DFT results

DFT (r2SCAN) gives AgOsO3 (silver osmium oxide) (space group R-3c, No. 167) a computed min. direct gap of 0.60 eV.

r²SCAN+rVV10 predicts that Sc2K2GeTe5 (space group R3m, No. 160) has a magnetic moment per atom of 0.00 Bohr magnetons per atom.

DFT (r2SCAN) predicts that intermetallic LuZnAl (space group P6_3mc, No. 186) has a ΔE_f of -0.49 eV/atom.

r²SCAN+U gives iron(III) oxyfluoride (space group Pbca, No. 61) a crystal density of 4.30 g cm⁻³ and a decomposition energy ΔE_d (compound minus competing phases) of 55 meV/atom. When FeOF (rutile, P42/mnm) is measured, the density is 4.55 g/cm³ (single crystal, X-ray density, X-ray cell).

vdW-DF-cx predicts that thallium tantalum selenide (space group I-43m, No. 217) has an average volume per atom of 30.0 Å³ per atom.

r²SCAN+U gives MnLiOF (space group P3m1, No. 156) a crystal density of 3.29 g cm⁻³ and a decomposition energy ΔE_d (compound minus competing phases) of 116 meV/atom.

r²SCAN+U+rVV10 predicts that Cr2Cs2Cl5F (space group Cc, No. 9) has a maximal altermagnetic spin-splitting energy of 0.24 eV, a mean altermagnetic spin-splitting energy ⟨ΔE⟩ of 0.073 eV and an energy gain of the most stable altermagnetic configuration over the lowest non-altermagnetic one of 12.2 meV per magnetic atom.

r²SCAN+D4 gives ZrH3(BH4) (space group P-43m) a magnetic moment per atom of 0.00 Bohr magnetons per atom.

DFT (PBE) predicts that CuBS2 (space group P21/c) has an average volume per atom of 15.0 Å³ per atom.

hybrid DFT (HSE06) predicts that GaCsB2O5 (space group C2, No. 5) has a computed band-gap energy of 6.31 eV.

DFT (PBE) predicts that rock-salt europium(II) telluride has a maximum local magnetic moment of 6.85 Bohr magnetons, a spontaneous magnetization of 1.17 T, a spin polarization ratio at the Fermi energy (absolute value) of 92 % and a min(E_non-FM) − E_FM of 17 meV per magnetic atom. When EuTe (Fm-3m) is measured, the ordered moment is 6.94 μB (NaCl type, for Eu, extrapolated to 0 K).

DFT (PBE) predicts that Ta5As4 (tantalum arsenide) (space group I4/m, No. 87) has a shear modulus G of 75 GPa and a Young modulus of 188 GPa.